First-principles data

r²SCAN gives ScMg₃W₆Si₈ [P1, #1] a D_calc of 8.67 g/cc, an energy above the convex hull of competing phases of 75 meV/atom, a cohesive energy of the solid of 5.48 eV/atom and a DOS(E_F) of 0.34 per eV per atom. r²SCAN predicts that InMoO [P3̄, #147] has a D_calc of 7.47 g/cc, an energy above the convex hull of competing phases of 80 meV/atom, a cohesive energy of the solid of 4.62 eV/atom and a DOS(E_F) of 0.36 per eV per atom. r²SCAN gives Rh₅(BF₄)F₁₄ [P1̄, #2] a D_calc of 5.15 g/cc and a cohesive energy of the solid of 4.05 eV/atom. r²SCAN gives MgGa₂C₂ [P3, #143] a D_calc of 4.15 g/cc, an energy above the convex hull of competing phases of 23 meV/atom, a cohesive energy of the solid of 4.59 eV/atom and a DOS(E_F) of 0.14 per eV per atom. r²SCAN predicts that VWSi₂ [Cmme, #67] has a D_calc of 8.96 g/cc, an energy above the convex hull of competing phases of 96 meV/atom, a cohesive energy of the solid of 5.83 eV/atom and a DOS(E_F) of 0.38 per eV per atom. r2SCAN+rVV10 gives MnZrSe₃ [Pnma, #62] a D_calc of 5.50 g/cc, an energy above the convex hull of competing phases of 17 meV/atom and a cohesive energy of the solid of 4.81 eV/atom. r2SCAN+U predicts that Ni(BF₄)F₂ [P1̄, #2] has a D_calc of 3.24 g/cc and an energy above the convex hull of competing phases of 31 meV/atom. r2SCAN+rVV10 predicts that Ag₃Sb [I4/mmm, #139] has a D_calc of 9.68 g/cc, a cohesive energy of the solid of 3.02 eV/atom and a DOS(E_F) of 0.33 per eV per atom. In the lab, Ag3Sb (dyscrasite, Pmm2) shows a density of 9.74 g/cm³. r²SCAN gives RbCuHfS₃ [Cmcm, #63] a D_calc of 5.23 g/cc, an energy above the convex hull of competing phases of -97 meV/atom and a cohesive energy of the solid of 4.79 eV/atom. r²SCAN predicts that Li₃ScNi₂ [P3m1, #156] has a D_calc of 3.00 g/cc, an energy above the convex hull of competing phases of 25 meV/atom, a cohesive energy of the solid of 3.23 eV/atom and a DOS(E_F) of 0.56 per eV per atom. r²SCAN gives rhombohedral aluminum carbide [R3̄m, #166] a D_calc of 2.98 g/cc, an energy above the convex hull of competing phases of -220 meV/atom and a cohesive energy of the solid of 5.54 eV/atom. When it is measured, the density is 2.99 g/cm³ (theoretical density). r²SCAN gives PtAlNbO₆ [P1̄, #2] a D_calc of 7.38 g/cc, an energy above the convex hull of competing phases of 15 meV/atom and a cohesive energy of the solid of 5.89 eV/atom. r2SCAN+rVV10 predicts that TiCu3P2 [Pmc21] has a D_calc of 6.44 g/cc, an energy above the convex hull of competing phases of 79 meV/atom, a cohesive energy of the solid of 4.50 eV/atom and a DOS(E_F) of 0.40 per eV per atom. r2SCAN+U predicts that K₂Fe₈O₁₃ [R3̄m, #166] has a D_calc of 4.18 g/cc, an energy above the convex hull of competing phases of 27 meV/atom and a DOS(E_F) of 0.16 per eV per atom. r²SCAN predicts that Ti₂Co₂NiCuInGa [Pmm2, #25] has a D_calc of 8.03 g/cc, an energy above the convex hull of competing phases of 36 meV/atom, a cohesive energy of the solid of 4.44 eV/atom and a DOS(E_F) of 0.43 per eV per atom. r2SCAN+rVV10 predicts that Th3Sb4 [I-43d] has a D_calc of 9.35 g/cc and a cohesive energy of the solid of 5.39 eV/atom. rev-vdW-DF2 gives Sb₂Te₂S [R3̄m, #166] a D_calc of 5.91 g/cc, an energy above the convex hull of competing phases of -8 meV/atom and a DOS(E_F) of 0.00 per eV per atom. r²SCAN predicts that Eu₂Si [Pnma, #62] has a D_calc of 6.35 g/cc, an energy above the convex hull of competing phases of -5 meV/atom, a cohesive energy of the solid of 3.59 eV/atom and a DOS(E_F) of 0.32 per eV per atom. r2SCAN+U predicts that Cu₅O₄ [P1̄, #2] has a D_calc of 6.49 g/cc and an energy above the convex hull of competing phases of 43 meV/atom. r2SCAN+U gives NaMnOF₂ [Cmcm, #63] a D_calc of 3.65 g/cc and an energy above the convex hull of competing phases of 57 meV/atom. r²SCAN predicts that Na₂SnIrO₆ [P2₁/c, #14] has a D_calc of 6.64 g/cc, an energy above the convex hull of competing phases of 55 meV/atom and a cohesive energy of the solid of 4.36 eV/atom. GGA-PBEsol gives Fe₄GaAl₃ [Im3̄m, #229] a D_calc of 6.74 g/cc, an energy above the convex hull of competing phases of 13 meV/atom and a DOS(E_F) of 1.02 per eV per atom. r²SCAN gives NbNiB [Pnma, #62] a D_calc of 8.21 g/cc, an energy above the convex hull of competing phases of -14 meV/atom, a cohesive energy of the solid of 6.38 eV/atom and a DOS(E_F) of 0.13 per eV per atom. r²SCAN predicts that EuNb₂V₂ [I4/mmm, #139] has a D_calc of 7.74 g/cc, an energy above the convex hull of competing phases of 362 meV/atom, a cohesive energy of the solid of 4.55 eV/atom and a DOS(E_F) of 1.26 per eV per atom.